| Crystal | Case | Functional | Remark | Result |
|---|---|---|---|---|
| clean C54-TiSi2(001) | surface Ti atom (bonded to H and 7 Si, and to Si of the adsorbate; 0.1 Å above the adsorbate-free surface's top heavy atom) beside intact adsorbed SiH3Cl, adsorbate coverage of 0.64 per nm² | RPBE ΔSCF on r2SCAN+rVV10 geometries | its lab check passed, but had no case like this; the thin slab distorts; the surface is metastable, as it has a lower form; at best metastable, as a reacted form is lower | Ti 2p3/2 relative binding energy (substrate line set to zero) 0.49 eV |
| bare anatase-phase TiO2 (101) substrate | surface Ti atom (bonded to 5 O, and to F of the adsorbate; 0.7 Å below the adsorbate-free surface's top heavy atom; one of 2 alike) beside intact adsorbed SiF4, adsorbate coverage of 0.86 per nm² | r2SCAN ΔSCF on r2SCAN+rVV10 geometries | its lab check passed, but had no case like this; at best metastable, as a reacted form is lower; less sure for a transition metal in a compound | Ti 2p3/2 relative binding energy (substrate line set to zero) 0.05 eV; initial-state contribution to the substrate-referenced titanium 2p3/2 binding-energy shift -0.20 eV; final-state component of the Ti 2p3/2 CLS (referenced to the substrate line) 0.25 eV |
| bare TiN(100) | surface Ti atom (bonded to 5 N, and to Ga of the adsorbate; 0.1 Å below the adsorbate-free surface's top heavy atom) beside intact adsorbed GaCl3, coverage 0.86 per nm² | RPBE ΔSCF on r2SCAN+rVV10 geometries | its lab check passed, but had no case like this; partly dissociated, with a bond stretched by over 18%; at best metastable, as a reacted form is lower | Ti 2p3/2 relative binding energy (substrate line set to zero) 0.10 eV |